Simulation summary

Calculations on monoclinic Zr19C16As4 [C2/m] with r²SCAN yield a volume of 14.3 Å³/atom.
Calculations on rhombohedral MgScTi2CN3 [R3m] with r²SCAN yield a magnetic moment of 0.00 μB/atom.
Calculations on Fe2O3 [Ia-3] with r²SCAN+U yield a calculated band gap of 2.12 eV. Measurements on Fe2O3 (Ia-3) find a band gap of 1.9 eV (β).
With r²SCAN, we obtain for orthorhombic Zr2Sn [Pnma] a magnetic moment of 0.00 μB/atom.